Calculations on the reaction HfCp2Me2 → HfC11H13* + CH3* (HfCp2Me2 = bis(cyclopentadienyl)dimethylhafnium) at a full inhibitor layer of acetic acid (bound by AcOH → C2H3O2* + ½ H2; 6.7 per nm²), less one molecule per cell, on pristine Cu(111) (simulation cell cross-section 1.48 nm²) with rev-vdW-DF2//r2SCAN+rVV10 (remark: not checked against measurements; the inhibitors move aside, over an unknown barrier) yield a final-state energy with products adsorbed, relative to reactants at infinite separation of -0.43 eV.
With r2SCAN+rVV10, we obtain for the reaction Ru(tmm)(CO)3 → Ru(tmm)(CO)2* + CO* (Ru(tmm)(CO)3 = tricarbonyl(trimethylenemethane)ruthenium) at a full inhibitor layer of (dimethylamino)trimethylsilane (bound by SiMe3(NMe2) → SiC3H9* + C2H6N*; 1.2 per nm²), less one molecule per cell, on W(110) + (2×1)-O(3-fold hollow) at θ = 1/2 (simulation cell cross-section 1.70 nm²) (remark: not checked against measurements; other bonds change too) a final-state energy with products adsorbed, relative to reactants at infinite separation of -0.82 eV.
With rev-vdW-DF2//r2SCAN+rVV10, we obtain for the reaction Y(MeCp)3 → C18H20Y* + H* (by C-H scission, on the surface's metal atoms; Y(MeCp)3 = tris(methylcyclopentadienyl)yttrium) at a full inhibitor layer of aniline (bound by aniline → C6H6N* + ½ H2; 4.5 per nm²) on bare TiN(100) (1.78 nm² cell) (remark: not checked against measurements; a product has no bond to the surface, and might desorb; other bonds change too) a final-state energy with products adsorbed, relative to reactants at infinite separation of 1.30 eV.
Calculations on the reaction Hf(NMe2)4 → Hf(NMe2)3* + NMe2* (Hf(NMe2)4 = tetrakis(dimethylamido)hafnium) at a full inhibitor layer of (dimethylamino)trimethylsilane (bound by SiMe3(NMe2) + H* → SiC3H9* + C2H7N; 3.1 per nm²), less one molecule per cell, on surface-hydroxylated (-111)-oriented monoclinic HfO2 carrying 2.3 terminally bound and 2.3 bridged OH per nm² (simulation cell cross-section 1.31 nm²) with optB88-vdW//r2SCAN+rVV10 (remark: not checked against measurements; other bonds change too; the reference layer relaxed to a lower form) yield a final-state energy with products adsorbed, relative to reactants at infinite separation of -0.53 eV.